First-principles data

Pt(111): cyclo[CH2CH2CH2CH2CHCH]* → cyclo[CH2CH2CH2CHCHCH]* + H*; rev-vdW-DF2 (remark: this method missed its lab check); energy barrier for the surface reaction from the adsorbed initial state 0.55 eV; TS energy vs. gas-phase reactant -0.95 eV
amorphous In-Ga-Zn-O (In:Ga:Zn = 1:2:1), mean spectrum of 8 random O atoms, defect-free, melt-quenched sample 6, broadened by 1 eV, energy scale aligned to the experimental peak of ZnO; r2SCAN with half a core hole (remark: such values missed their lab check; a learned potential made the glass); photon energy at which the O K-edge absorption cross section first reaches 0.25 Mb 531.90 eV; O K-edge XAS centroid (528–548 eV) 538.83 eV; photon energy hν of the single maximum in the O K-edge photoabsorption cross-section 536.7 eV
a free-standing (100) film of 6 cation layers cut from polar orthorhombic (Pca21) Hf0.5Zr0.5O2, polar axis c, Hf and Zr in alternate planes, 1×2 cell, bare, doped with 1 Be for Hf and 1 O vacancy per 51 Å² cell, dopants in the second cation layer at the face with the lower vacuum level before doping; PBEsol on r2SCAN+rVV10 geometries (remark: not checked against measurements; the doped film is only metastable); Be solution energy with wurtzite BeO as the Be source and monoclinic HfO2 as the sink 1.166 eV per Be; change with doping in E_vac(high) − E_vac(low), with high and low denoting the faces as ranked before doping -0.22 eV
CH3C(CH2)N on Si-terminated CoSi2(111) with 2.7 Co atoms per nm² preadsorbed, slab area 1.12 × 10⁻¹⁴ cm² per cell; rev-vdW-DF2; q_Bader(ads) -1.31 e; ΔΦ (after minus before adsorption) -0.67 eV; highest-frequency harmonic mode of the adsorbate 3036 cm^-1
amorphous Ga-Zn oxide (Ga:Zn = 2:1), O atom (bonded to 3 Ga at 1.85 to 1.98 Å), defect-free, quenched sample 7; HSE06 on r2SCAN geometries (remark: such values missed their lab check; a learned potential made the glass); ¹⁷O NMR quadrupolar coupling parameter C_Q 5.90 MHz
zinc-blende GaAs (F-43m), Ta on Ga's site, charge +2, no free-carrier scattering, 1e20 defects/cm³; HSE06 (partly with r2SCAN force constants) + T-matrix and Boltzmann transport (remark: the same calculation in r2SCAN missed its lab check on dopants that give free carriers; the defect's scattering is probably a little low; from a small supercell, whose images affect the defect strongly); mean inverse phonon lifetime at 0.5 THz from defect-induced force-constant changes alone 0.064 ns⁻¹; mean inverse phonon lifetime at 1 THz from defect-induced force-constant changes alone 1.4 ns⁻¹; mean inverse phonon lifetime at 1.5 THz from defect-induced force-constant changes alone 11 ns⁻¹; mean inverse phonon lifetime at 2 THz from defect-induced force-constant changes alone 52 ns⁻¹; mean inverse phonon lifetime at 3 THz from defect-induced force-constant changes alone 51 ns⁻¹; mean inverse phonon lifetime at 4 THz from defect-induced force-constant changes alone 42 ns⁻¹
β-Si3N4(0001) with 6.0 NH2/nm² and 6.0 NH/nm², band of the bend of NH bonded to two Si (mixed with the antisymmetric Si-N stretch of NH bonded to two Si; the higher in wavenumber of 2 such; one mode per cell) at the reacting site before the step N-HfCl(NH2)2* + NH3 → N-Hf(NH2)3* + HCl (earlier: HfCl4 binds at N-H and loses Cl as HCl, then NH3 replaces the grafted group's Cl with NH2, releasing HCl (twice)), computational cell 1.5 nm² in area; r2SCAN+rVV10 (remark: such values missed their lab check in r2SCAN+rVV10); harmonic vibrational frequency 1162 cm^-1; harmonic frequency with H replaced by D 997 cm^-1
heavily manganese-doped silicon (Fd-3m, 3.12% of sites substituted, 1.5×10²¹ cm⁻³), periodically repeated neutral impurity with -43m point symmetry, at the pure host's r2SCAN lattice constants; DFT (r2SCAN) (remark: not checked against measurements); average first-shell distance around manganese 2.419 angstrom; shift of Mn away from its nominal lattice site 0.00 angstrom; net magnetic moment per dopant 3 μ_B; avg. NN bond length of the replaced host atom (undoped) 2.357 angstrom
adsorbate-free, TiO2-terminated (001) slab of tetragonal SrTiO3, etch step PF3(g) → F (on 1 Ti) + PF2 (on 1 O and 1 Ti) (PF3 breaking its P-F bond), periodic surface cell, 1.21 nm² in area; r2SCAN+rVV10 (remark: not checked against measurements); activation barrier relative to the adsorbed state 0.02 eV; E_TS − E_separated reactants -0.63 eV; transition-state energy relative to the final state, E_TS − E_FS 1.54 eV; E_a,overall (largest rise from any state to a later one) 0.02 eV
CH4 adsorbed on Al/Co-terminated CoAl(110) precovered with 4.4 AlCl per nm², 0.91 nm² cell; rev-vdW-DF2 (remark: the program warned about an electronic state); q_Bader(ads) -0.03 e; ΔΦ (after minus before adsorption) -0.08 eV; highest-frequency harmonic mode of the adsorbate 3066 cm^-1
α-cristobalite SiO2(101) with a single-silanol surface concentration of 4.9 × 10¹⁴ cm⁻², reaction O-H* + Si(OMe)4 + H2O → O-Si(OMe)3* + MeOH + H2O (first ligand exchange), simulation box cross-sectional area: 1.63 nm2; r2SCAN+rVV10 (remark: the saddle covers only part of the step); H-O distance at the transition state (a bond that the reaction forms, shorter of two) 1.12 Å; H-O distance at the transition state (a bond that the reaction forms, longer of two) 1.25 Å; saddle-point distance R(Si···O) of the bond formed in the reaction 1.86 angstrom; interatomic O-H distance at the TS for the shorter of two bonds that break 1.15 angstrom; transition-state O-H bond length, longer of the two bonds broken 1.32 angstrom; TS bond length of the scissile Si-O bond 1.74 angstrom
bilayer of PtSSe (S-Pt-Se from the bottom) sliding from AbC AcB to AbC BaC stacking, anion positions in capital letters, lowest atomic plane first; rev-vdW-DF2 (remark: not checked against measurements); a (fixed at the monolayer value) 3.628 angstrom; change in the electrostatic potential jump, upper minus lower vacuum -188.5 mV; 2D switchable OOP polarization (half the absolute change in dipole moment per area) 0.834 pC/m
H-covered GaN(000-1), reaction GaCl(g) + H* → GaHCl* (insertion in a surface bond) at a surface N atom, H on three top atoms in four, 1.05 nm² cell; r2SCAN+rVV10; interatomic distance of the newly created Ga-N bond in the reaction product 2.03 angstrom; interatomic distance of the newly created Ga-H bond in the reaction product 1.55 angstrom
hydroxylated m-HfO2(-111) surface with terminal OH, bridging OH and H2O coverages of 2.3, 2.3 and 2.3 nm⁻², O atom (bonded to H and C, and to Hf of the surface; donating an H bond to O) of intact adsorbed iPrOH, adsorbate coverage of 0.76 per nm²; r2SCAN ΔSCF on r2SCAN+rVV10 geometries (remark: not checked against measurements); core-electron binding-energy shift of O 1s relative to O bonded to H and C in isopropanol vapour -0.47 eV; initial-state part of the O 1s shift (relative to O bonded to H and C in gaseous iPrOH) 1.43 eV; final-state (screening) part of the O 1s shift (relative to O bonded to H and C in gaseous iPrOH) -1.90 eV
Pt2Si (diplatinum silicide) (I4/mmm), freestanding 0.41-nm-thick (112)-oriented thin film, 2-atomic-layer-thick film; PBEsol on rescaled r2SCAN geometries; N(E_F) 0.482 states/(eV atom)
cubic yttria (Ia-3), (Hf_Y + N_O) complex, charge +1, spin 1/2, on the Y site with 6 O at a mean 2.28 Å, about C1 symmetry, nucleus: O with 4 Y at 2.21 to 2.34 Å, 4.66 Å from the atom with the most spin; r2SCAN on HSE06 geometries; electric quadrupole interaction constant eQV_zz/h of O-17 -0.87 MHz; ∫(ρ↑ − ρ↓) dV over the atom's Voronoi cell 0.016 electrons
formation of ScI2* and I* from ScI3* on the Al/Sc-terminated Al3Sc(111) slab with CH3 preadsorbed at a surface density of 8.6 nm⁻², slab area 1.16 × 10⁻¹⁴ cm² per cell; r2SCAN+rVV10//rev-vdW-DF2 (remark: the same calculation in rev-vdW-DF2 missed its lab check on clean surfaces' barriers); energy barrier for the surface reaction from the adsorbed initial state 1.64 eV; TS energy vs. gas-phase reactant 0.09 eV
AlN (aluminum nitride), As_i, uncharged defect with 1 unpaired spin, mean over directions; r2SCAN + T-matrix and Boltzmann transport (remark: this method missed its lab check; leaves out scattering by the defect's spin or reorientation); n_defect for a 10% reduction in κ_L at 300 K 1.7e+18 cm^-3; n_defect for a 50% reduction in κ_L at 300 K 2.9e+19 cm^-3
reaction Ru(EtCp)2* → Ru(EtCp)* + (EtCp)* on Ru(10-15) precovered with 5.9 O per nm², slab area 1.69 × 10⁻¹⁴ cm² per cell; rev-vdW-DF2 (remark: the layer rearranges into a higher form than its reference, and a lower one may exist; the search may have missed a lower arrangement of the layer); r(Ru···C) of the scissile bond in the transition structure 2.97 angstrom; magnitude of the imaginary vibrational wavenumber at the saddle point, slab kept rigid 70 cm^-1; q_Bader(ads) at the TS 0.22 e; ΔE_ZPE‡ for the forward reaction 0.00 eV
bare θ-TaN(0001), ending in Ta, reacted SiMe3Cl (split into C2H6Si (on Ta), CH3 (on Ta) and Cl (on Ta)), adsorbate coverage of 1.12 per nm²; r2SCAN on r2SCAN+rVV10 geometries (remark: the surface is metastable, as it has a lower form; other products may be lower); work function of the adsorbate-covered surface 3.90 eV
2H-MoS2 (P63/mmc), Nb on Mo's site next to O on S's site, 2H polytype, at the measured lattice, charge -1, Cs symmetry, local vibrational mode: the 3rd highest of 4; hybrid DFT (HSE06) (remark: may lie within the host's longitudinal optical band); harmonic frequency 493 cm^-1
diamond (carbon), (Be_C + N_C) complex, charge +1, spin 1, about C3v symmetry, nucleus: C with 4 C at 1.49 to 1.55 Å, 1.49 Å from the atom with the most spin, mean of 3 alike; PBEsol on HSE06 geometries; ¹³C Fermi contact term a -3.04 MHz; ¹³C anisotropic hyperfine parameter b (A∥ = a + 2b) 0.96 MHz; ∫(ρ↑ − ρ↓) dV over the atom's Voronoi cell 0.011 electrons
conversion of surface-bound HCOOH to surface-bound HCOO and one H adatom on Ir(111) with acac preadsorbed at an areal density of 1.9 nm⁻², 1.61 nm² cell, acac: acetylacetonate; RPBE//rev-vdW-DF2; energy barrier for the surface reaction from the adsorbed initial state 0.21 eV; reverse reaction barrier with respect to separately adsorbed products 0.67 eV
MgO (magnesia), (B_Mg + N_O) complex, charge +1, spin 1/2, about Cs symmetry, nucleus: O with 1 B at 1.41 Å and 4 Mg at 2.16 to 2.25 Å, 2.44 Å from the atom with the most spin, mean of 2 alike; PBEsol on HSE06 geometries (remark: this charge is never the stable one); ¹⁷O isotropic hyperfine coupling constant -1.75 MHz; anisotropic part b of the ¹⁷O hyperfine interaction (A∥ = a_iso + 2b) -5.92 MHz; electric quadrupole interaction constant eQV_zz/h of O-17 -3.69 MHz; ∫(ρ↑ − ρ↓) dV over the atom's Voronoi cell 0.032 electrons